The nickel interstitial ($\mathrm{Ni_{i}}$) in 4H-silicon carbide (4H phase, net charge +2, total spin 1, nearly C_3v-symmetric defect) was studied in r2SCAN on HSE06 geometries, where its net spin magnetization summed over all C sites equals 0.62 electrons, its net spin magnetization summed over all Ni sites equals 1.16 electrons and its net spin magnetization summed over all Si sites equals 0.22 electrons.